Within DFT-r2SCAN, Ba2NiCoN2 in #47 is found to have a ρλ along the worst axis of 126 ×10⁻¹⁶ Ω m².